[r²SCAN+rVV10] amorphous SiO2 with 4.1 OH/nm², band of the antisymmetric deformation of CH3 bonded to N (mixed with the antisymmetric deformation of CH3 bonded to C; scissor of CH2 bonded to C and N; 6 modes per cell) at the reacting site after the step O-H* + Hf(NEtMe)4 → O-Hf(NEtMe)3* + HNEtMe, supercell cross-section 1.5 nm² (remark: not checked against measurements; one small patch, and a learned potential made the glass; the product may have lower forms): surface-normal component of the infrared intensity per cell = 9.6 km/mol
[rev-vdW-DF2] otherwise H-terminated Si(001)-2×1, band of the rock of SiH3 bonded to Ge (2 modes per cell) at the reacting site after the step SiH3CH3(g) → SiH3* + CH3* (at the two atoms of one dimer (bare Ge and bare Ge)), supercell cross-section 2.4 nm² (remark: not checked against measurements; the product may have lower forms): surface-normal component of the infrared intensity per cell = 0.8 km/mol
[r²SCAN+rVV10] (0001) surface of β-Si3N4 bearing 6.0 NH2 and 6.0 NH per square nanometer, band of the bend of NH bonded to two Si (mixed with the umbrella of CH3 bonded to Si; one mode per cell) at the reacting site after the step N-H* + SiMe3(NMe2) → N-SiMe2(NMe2)* + CH4, supercell cross-section 1.5 nm² (remark: not checked against measurements; the product may have lower forms): surface-normal component of the infrared intensity per cell = 46 km/mol